Simulation summary

- Mo2VS4 (space group No. 2), tantalum atom occupying a vanadium lattice site, sublattice concentration 1/4: r2SCAN (remark: doubtful: the cells may differ in a second way, such as a distortion that only some of them made, so their differences needn't come from the stated change) mean density of states in a window of roughly ±0.4 eV centred on E_F 0.353 states/eV per atom
- PtRb2Br2I4 (space group No. 139), neutral interstitial rubidium, pure-element reservoirs, 36-atom supercell: WC (remark: doubtful: it includes the strain energy of another functional's geometry) ΔE_f -1.17 eV
- Hf4MgS8 (space group No. 12), neutral hafnium vacancy (site 2 of 2), pure-element reservoirs, 26-atom supercell: r2SCAN ΔE_f 3.07 eV
- (110)-oriented BiO2 surface (space group No. 15), 15.4 Å thick film: MS1 (remark: doubtful: it includes the strain energy of another functional's geometry) specific surface energy 0.84 J/m^2
- CoPdAg2F6 (space group No. 2): r2SCAN polycrystalline shear modulus in the Voigt-Reuss-Hill approximation 16.32 GPa, polycrystalline Young's modulus (Hill) 45.00 GPa, maximum local spin moment 2.690 μB, isotropic Poisson ratio (VRH) 0.379, polycrystalline longitudinal sound velocity 3.653 km/s, transverse sound velocity v_t of the polycrystalline aggregate 1.613 km/s
- VTi2Si6 (space group No. 21): SevenNet-0 (machine-learned potential) volume per atom 13.7 Å^3/atom
- GaRhIrCa2 (space group No. 5): HSE12s mean density of states in a window of roughly ±0.4 eV centred on E_F 0.330 states/eV per atom
- TaPt4 (space group I4/m), (001) surface, 11.7 Å film: PBEsol specific surface energy 2.44 J/m^2
- In3GaAl3N7 (space group R3m), C substituting for N (site 3 of 7), 1 in 21: PBEsol (remark: doubtful) net spin magnetic moment per cell 0.232 μB, maximum local spin moment 0.033 μB
- (010)-oriented SnKH surface (space group No. 11), 11.4 Å thick film: HSE06 electron affinity 2.49 eV
- MoV2TiN4 (space group No. 156), neutral molybdenum vacancy, pure-element reservoirs, 32-atom supercell: LDA (remark: doubtful: it includes the strain energy of another functional's geometry) ΔE_f 3.58 eV
- AuSrP (space group No. 187): LDA mean density of states in a window of roughly ±0.4 eV centred on E_F 0.236 states/eV per atom